Cd4Te3S [Pmn21] was studied in r²SCAN+rVV10, where its calculated smallest valence-to-conduction band separation at the same k-point equals 1.22 eV.
monoclinic rubidium trifluoromethoxide (10-1) [P2_1/c] was studied in r²SCAN+rVV10, where its E_surf equals 0.24 J/m^2.